Calculated properties

rev-vdW-DF2 run on an adlayer of SiCl on Si-terminated MnP-type RhSi(011) (axes b < a < c), 1.58 nm² cell (remark: not checked against measurements) finished: adlayer formation energy per adsorbate at 0.6 nm⁻², from SiH4(g), HCl(g) and H2(g) = -1.59 eV, adlayer formation energy per adsorbate at 2.5 nm⁻², from SiH4(g), HCl(g) and H2(g) = -1.88 eV, adlayer formation energy per adsorbate at 5.1 nm⁻², from SiH4(g), HCl(g) and H2(g) = -1.85 eV, adlayer formation energy per adsorbate at 6.3 nm⁻², from SiH4(g), HCl(g) and H2(g) = -1.71 eV, adlayer formation energy per adsorbate at 7.6 nm⁻², from SiH4(g), HCl(g) and H2(g) = -1.63 eV, adlayer formation energy per adsorbate at 10.1 nm⁻², from SiH4(g), HCl(g) and H2(g) = -1.29 eV
r2SCAN+rVV10//rev-vdW-DF2 run on surface-bound CN on the (110) facet of molybdenum, 1.12 nm² cell (remark: the surface itself rearranges; a forced packing, past saturation) finished: adlayer formation energy per adsorbate at 8.0 nm⁻², from CH4(g), NH3(g) and H2(g) = 1.32 eV